DFT results

When monoclinic Y2TiMnGa2B [No. 8] is calculated with PBEsol, the cell volume per atom is 17.8 Å3/atom.
When orthorhombic Na3AsS4 (sodium thioarsenate) [No. 31] is calculated with N12, the cell volume per atom is 26.6 Å3/atom.